First-principles data

r²SCAN run on non-crystalline Ga-Zn oxide of metal composition Ga:Zn = 2:1, O atom (bonded to 2 Ga and 1 Zn; 3.44 Å from the defect) at interstitial H (charge +1; as a hydroxyl; nearest metals Ga at 2.3 Å, Ga at 2.6 Å, Ga at 2.7 Å, Ga at 3.1 Å and Ga at 3.3 Å) (remark: such values missed their lab check; a learned potential made the glass; includes a lasting rearrangement of the glass) finished: ¹⁷O quadrupolar coupling constant C_Q = 6.67 MHz, EFG tensor asymmetry = 0.42
HSE06 on r2SCAN geometries run on amorphous Ga-Zn oxide (Ga:Zn = 5:1), O atom (bonded to 3 Ga at 1.83 to 1.94 Å), defect-free, quenched sample 4 (remark: such values missed their lab check; a learned potential made the glass; the sign means little, as η is near 1) finished: ¹⁷O quadrupolar coupling constant C_Q = 4.99 MHz
HSE06 on r2SCAN geometries run on non-crystalline In-Ga oxide of metal composition In:Ga = 1:2, O atom (bonded to 2 Ga; 3.21 Å from the defect) at an O vacancy (charge +2; the missing O was bonded to 1 In and 2 Ga; nearest metals In at 2.1 Å, Ga at 2.2 Å, Ga at 2.4 Å, Ga at 3.0 Å and Ga at 3.7 Å) (remark: such values missed their lab check; a learned potential made the glass; includes a lasting rearrangement of the glass) finished: ¹⁷O quadrupolar coupling constant C_Q = -6.54 MHz
HSE06 on r2SCAN geometries run on amorphous oxide with a metal composition of In:Ga:Zn = 4:1:1, O atom (bonded to 1 In, 1 Ga and 1 Zn; to 2 In and 1 Ga without the defect; 4.00 Å from the defect) at an O vacancy with one H 3.6 Å away (charge -1; as H on metal; the missing O was bonded to 2 In, 1 Ga and 1 Zn; the metals nearest to the vacant site are Zn at 1.8 Å, In at 1.8 Å, Zn at 2.5 Å, In at 2.7 Å and In at 3.5 Å) (remark: such values missed their lab check; a learned potential made the glass; it may ionize in a larger cell; metals trap two of the electrons, and in HSE06 such forms are almost never as stable as charge +1) finished: ¹⁷O quadrupolar coupling constant C_Q = 5.12 MHz
HSE06 on r2SCAN geometries run on non-crystalline In-Ga oxide of metal composition In:Ga = 1:5, O atom (bonded to 1 In and 2 Ga at 1.84 to 2.10 Å), sample 4, generated by quenching, no defect introduced (remark: such values missed their lab check; a learned potential made the glass) finished: ¹⁷O quadrupolar coupling constant C_Q = 4.75 MHz
r²SCAN run on amorphous oxide with a metal composition of In:Ga:Zn = 1:4:1, O atom (bonded to 3 Ga at 1.83 to 1.94 Å), sample 3, generated by quenching, no defect introduced (remark: such values missed their lab check; a learned potential made the glass) finished: ¹⁷O quadrupolar coupling constant C_Q = 4.50 MHz, EFG tensor asymmetry = 0.81
r²SCAN run on non-crystalline In-Zn oxide of metal composition In:Zn = 2:1, O atom (bonded to 2 In and 2 Zn at 1.97 to 2.23 Å), sample 6, generated by quenching, no defect introduced (remark: such values missed their lab check; a learned potential made the glass) finished: ¹⁷O quadrupolar coupling constant C_Q = 1.88 MHz, EFG tensor asymmetry = 0.85
HSE06 on r2SCAN geometries run on amorphous In-Ga-Zn oxide (In:Ga:Zn = 10:1:1), O atom (bonded to 3 In; 2.71 Å from the defect) at an O vacancy holding one H (charge -1; as H on metal; the missing O was bonded to 3 In; nearest metals In at 1.8 Å, In at 2.2 Å, In at 2.2 Å, In at 2.9 Å and In at 3.6 Å) (remark: such values missed their lab check; a learned potential made the glass; it may ionize in a larger cell; metals trap two of the electrons, and in HSE06 such forms are almost never as stable as charge +1) finished: ¹⁷O quadrupolar coupling constant C_Q = 5.79 MHz
HSE06 on r2SCAN geometries run on non-crystalline Ga-Zn oxide of metal composition Ga:Zn = 1:1, O atom (bonded to 1 Ga and 3 Zn; 3.50 Å from the defect) at interstitial H (charge -1; as a hydroxyl; nearest metals Zn at 2.3 Å, Zn at 2.5 Å, Zn at 2.6 Å, Zn at 2.6 Å and Ga at 2.8 Å) (remark: such values missed their lab check; a learned potential made the glass; metals trap two of the electrons) finished: ¹⁷O quadrupolar coupling constant C_Q = 1.24 MHz
HSE06 on r2SCAN geometries run on amorphous In-Zn oxide (In:Zn = 1:2), O atom (bonded to 3 In; 3.74 Å from the defect) at interstitial H (charge -1; as H on metal; nearest metals Zn at 1.9 Å, In at 1.9 Å, Zn at 1.9 Å, Zn at 3.2 Å and Zn at 3.2 Å) (remark: such values missed their lab check; a learned potential made the glass; usually not the lowest form at this charge; includes a lasting rearrangement of the glass) finished: ¹⁷O quadrupolar coupling constant C_Q = 4.53 MHz
HSE06 on r2SCAN geometries run on amorphous oxide with a metal composition of In:Ga:Zn = 2:3:1, O atom (bonded to 2 Ga and 1 Zn; 3.16 Å from the defect) at an O vacancy (charge +2; the missing O was bonded to 1 In, 2 Ga and 1 Zn; nearest metals Zn at 2.2 Å, Ga at 2.3 Å, Ga at 2.3 Å, In at 2.5 Å and Ga at 3.3 Å) (remark: such values missed their lab check; a learned potential made the glass; includes a lasting rearrangement of the glass) finished: ¹⁷O quadrupolar coupling constant C_Q = 5.73 MHz
r²SCAN run on amorphous oxide with a metal composition of In:Ga:Zn = 1:1:2, O atom (bonded to 1 In and 2 Zn; 2.90 Å from the defect) at an O vacancy (charge 0; the missing O was bonded to 2 Ga and 1 Zn; nearest metals Ga at 1.5 Å, Ga at 1.7 Å, Zn at 2.0 Å, Zn at 3.5 Å and Ga at 3.6 Å) (remark: such values missed their lab check; a learned potential made the glass) finished: ¹⁷O quadrupolar coupling constant C_Q = 3.55 MHz, EFG tensor asymmetry = 0.55